DFT results

optB88-vdW run on Pd3AuBi6Sb2 [R-3] finished: density of states within about 0.4 eV of the Fermi level = 0.434 states/eV per atom